crystal; system; functional; maximum attractive force on the departing Ti atom [eV/Å]; vertical rise Δz of Ti at maximum force [Å]; off-normal flight angle at the point of Ti escape [deg]; surface-parallel component of the Ti kinetic energy at escape [eV]; lattice kinetic energy as the departing Ti atom clears the slab [eV]; max. displacement in the slab as the Ti gets clear [Å]
bare TiN(100) modified by 2:1 O-for-N replacement (5.6/nm²); recoil ejection of Ti from the surface, kick along the outward normal to the Ti atom, which has 1 Ti-N and 4 Ti-O bonds to the surface and is outermost, 0.71 nm² cell at 0 K, one trajectory after a recoil of 14.67 eV; r²SCAN molecular dynamics; 6.84; 1.07; 5; 0.01; 1.23; 1.08